Ag<sub>13</sub>Ga<sub>2</sub> (space group P-1); DFT-r2SCAN; ΔH<sub>f</sub> 0.00 eV atom⁻¹
Fr<sub>2</sub>CuBrCl<sub>3</sub> (space group I4mm); r2SCAN+rVV10; ΔH<sub>f</sub> -1.57 eV atom⁻¹
SrAcAgTe<sub>3</sub> (space group P2<sub>1</sub>/m); r2SCAN+rVV10; ΔH<sub>f</sub> -1.47 eV atom⁻¹
NaDySe2 (space group R-3m); r2SCAN+rVV10; ΔH<sub>f</sub> -2.00 eV atom⁻¹
Cd<sub>3</sub>MnI<sub>8</sub> (space group R-3m); r2SCAN+U+rVV10; ΔH<sub>f</sub> -0.74 eV atom⁻¹
CrPd<sub>12</sub>Sn<sub>3</sub> (space group P4/mmm); DFT-r2SCAN; ΔH<sub>f</sub> -0.40 eV atom⁻¹
Ca<sub>3</sub>(BO<sub>3</sub>)<sub>2</sub> (space group P-1); DFT-r2SCAN; ΔH<sub>f</sub> -3.09 eV atom⁻¹ [experimental value: Ca3(BO3)2 (R-3c): formation enthalpy = -3429.1 kJ/mol (298 K)]
Sr<sub>3</sub>Pd<sub>4</sub>Ge<sub>2</sub> (space group C2/m); DFT-r2SCAN; ΔH<sub>f</sub> -0.71 eV atom⁻¹
Rb<sub>2</sub>HgZn<sub>2</sub>Cl<sub>6</sub> (space group P-1); r2SCAN+rVV10; ΔH<sub>f</sub> -1.60 eV atom⁻¹
ZnMo<sub>2</sub>O<sub>7</sub> (space group P2<sub>1</sub>); DFT-r2SCAN; ΔH<sub>f</sub> -1.95 eV atom⁻¹
Mg3Hf2ZrN6 (space group C2/m); DFT-r2SCAN; ΔH<sub>f</sub> -1.64 eV atom⁻¹
Sr<sub>3</sub>AuIn (space group C2/m); DFT-r2SCAN; ΔH<sub>f</sub> -0.53 eV atom⁻¹
KAgTiSe<sub>3</sub> (space group P2<sub>1</sub>/m); r2SCAN+rVV10; ΔH<sub>f</sub> -1.08 eV atom⁻¹
CeSc<sub>2</sub>WO<sub>8</sub> (space group Cmmm); DFT-r2SCAN; ΔH<sub>f</sub> -3.27 eV atom⁻¹
RbCuTiSe2S (space group Cmcm); DFT-r2SCAN; ΔH<sub>f</sub> -1.19 eV atom⁻¹
RbCdIn<sub>2</sub>Cl<sub>5</sub> (space group I4/mcm); r2SCAN+rVV10; ΔH<sub>f</sub> -1.42 eV atom⁻¹